KBa2O6Br in R-3 by GAM -> lowest Γ-point phonon frequency excluding acoustic modes (imaginary reported as negative) 45.41 cm^-1, optical reflectance for 589 nm light 13.16 %, index of refraction at 589 nm 2.137, k (589 nm) 0.044, index of refraction at 193 nm 2.462, k (193 nm) 0.547
ZrVSb in I4/mmm by PBEsol+DMFT -> largest long-lived d-shell local moment in the paramagnetic state 0.272 Bohr magnetons, highest instantaneous on-site magnetic moment of the d electrons 1.886 Bohr magnetons, quasiparticle mass enhancement 1.225
SnSi₅Ge₆ in C222 by PET-OMat-S (machine-learned potential) -> GH 47.22 GPa, Hill-averaged Young's modulus 114.4 GPa, νH 0.212, empirically estimated Vickers hardness 7.130 GPa, longitudinal wave speed cL in a polycrystal 5.568 km/s, polycrystalline transverse sound velocity 3.367 km/s
Ag₂Cr₃TaS₈ in R3̄m, spins 120° order by LDA -> net magnetic moment μ 0.00 Bohr magnetons per atom
Ge4SSe3 in Cmmm by PET-OMat-S (machine-learned potential) -> bulk modulus K 54 GPa
Mg₂LaZnAs₃ in P6₃/mmc by v2-sregTM -> me* 0.45 m_e
ordered Mg₀.₅Cd₀.₅BeSe₂ in P3m1 by r²SCAN -> E_f -0.91 eV atom⁻¹
NbSn₃S₂Se₆ in P2/m, -0.5% uniaxial strain along [001] by LDA -> calculated E_gap 0.00 eV